{"formula": "BaSbO3", "sg": "C2/m", "xc": "DFT-r2SCAN", "remark": "doubtful", "me* [m_e]": 0.27}
{"formula": "ordered Rb0.8K0.2F", "sg": "I4/m", "xc": "HISS", "me* [m_e]": 0.50}